* tetragonal FeCoNi (space group I4mm), neutral point defect v_Co, 27-atom cell, chemical potentials of the pure elements: DFT (r2SCAN) (remark: doubtful: it includes the strain energy of another functional's geometry) formation energy E_f 1.46 eV
* tetragonal LiAgS (space group I4/mmm): SevenNet-0 (machine-learned potential) elastic constant C44 2.52 GPa, Γ-point frequency of the computational cell's topmost phonon branch 380.4 cm^-1, Poisson's ratio from the Hill-averaged bulk and shear moduli 0.391